Calculated properties

Calculations on Ti(NMe2)4 adsorbed on hydroxylated rutile SnO2(110), with 4.7 terminal OH and 4.7 bridging OH per nm² (intact molecule, surface coverage 0.78 nm^-2) with r2SCAN+rVV10 (remark: the gap nearly closes, so it's sensitive to the cell and method; at best metastable, as a reacted form is lower in r2SCAN+rVV10) yield a d_min(H···N) for O-H···N hydrogen bonds donated by the surface of 1.93 angstrom, a largest change in Ti-N bond length on adsorption of 0.028 angstrom and a largest change in C-N bond length on adsorption of 0.015 angstrom.
With r2SCAN+rVV10, we obtain for Mo(CO)₆ on hydroxylated β-Ga₂O₃(010) carrying 5.8 on-top and 5.8 bridging OH groups per square nanometre (intact molecule, surface coverage 0.73 nm^-2) a length of the shortest O-H···O H-bond, measured from the surface H atom to the acceptor of 2.06 angstrom and a largest change in Mo-C bond length on adsorption of -0.034 angstrom.